DFT results

* Co4NiRu (space group C2/m): DFT (LDA) density of states within about 0.2 eV of the Fermi level 1.813 states/eV per atom, spin polarisation near the Fermi level -37.01 %, largest spin moment on one atom 1.654 μB
* InMgPtRu (space group P4/mmm): r2SCAN-L density of states within about 0.4 eV of the Fermi level 0.724 states/eV per atom